According to ωB97M-V/SMD//B3LYP-D4, the fourth transition state in the aqueous cleavage of the Sc-O bond of ScF2(H2O)-OSc(OH)2(H2O) (a cluster model of Sc2O3) by HF2⁻ (3 further explicit waters, etchant at 1 mol/L, a path on which the metal first binds the new group; at this point: Sc-O breaks) has a bond order (Wiberg) of the Sc–O linkage to the departing fragment of 0.06, a partial charge on the central Sc from IAO population analysis of 1.48 e and a charge of the departing O atom in the intrinsic atomic orbital basis of -0.72 e.